First-principles data

a NbSr/a-ZrO$_{2}$ stack was studied in r2SCAN with HSE06 band edges (remark: a learned potential made the glass; doubtful), where its φ$_{Bp}$ equals 4.401 eV.
a-Ge$_{0.7}$Al$_{0.3}$O$_{1.85}$ deposited on GaN was studied in r2SCAN with hybrid band edges (remark: a learned potential made the glass), where its hole injection barrier equals 1.986 eV.
BaMg on amorphous HfSiO4 was studied in r2SCAN with HSE06 band edges (remark: a learned potential made the glass; doubtful), where its φ$_{Bp}$ equals 5.163 eV.
Within r2SCAN with HSE06 band edges, crystalline Be on amorphous Al2O3 with 4.5 O/nm² between them (remark: a learned potential made the glass; doubtful) is found to have a φ$_{Bp}$ of 4.502 eV.
a crystalline Os$_{3}$Ru/a-ZrO$_{2}$ stack, with 4.5 interfacial O atoms per nm² was studied in r2SCAN with HSE06 band edges (remark: a learned potential made the glass; doubtful), where its φ$_{Bp}$ equals 2.977 eV.
a crystalline WN/a-ZrO$_{2}$ stack was studied in r2SCAN with HSE06 band edges (remark: a learned potential made the glass; doubtful), where its φ$_{Bp}$ equals 4.096 eV.
Within r2SCAN with HSE06 band edges, crystalline AlW on amorphous ZrO2 with 2 O/nm² between them (remark: a learned potential made the glass; doubtful) is found to have a φ$_{Bp}$ of 4.063 eV.
Within r2SCAN with HSE06 band edges, a crystalline Nb$_{3}$Al/a-ZrO$_{2}$ stack, with 4.5 interfacial O atoms per nm² (remark: a learned potential made the glass; doubtful) is found to have a φ$_{Bp}$ of 4.005 eV.
a crystalline WZrC$_{2}$/a-ZrO$_{2}$ stack was studied in r2SCAN with HSE06 band edges (remark: a learned potential made the glass; doubtful), where its φ$_{Bp}$ equals 3.913 eV.
a crystalline ReRh/a-HfO$_{2}$ stack, with 2 interfacial O atoms per nm² was studied in r2SCAN with HSE06 band edges (remark: a learned potential made the glass; doubtful), where its φ$_{Bp}$ equals 3.174 eV.
a-Ge$_{0.8}$Si$_{0.2}$O$_{2}$ deposited on 4H-SiC was studied in r2SCAN with hybrid band edges (remark: a learned potential made the glass), where its hole injection barrier equals 3.398 eV.
Ru3Mo on amorphous ZrO2 was studied in r2SCAN with HSE06 band edges (remark: a learned potential made the glass; doubtful), where its φ$_{Bp}$ equals 3.531 eV.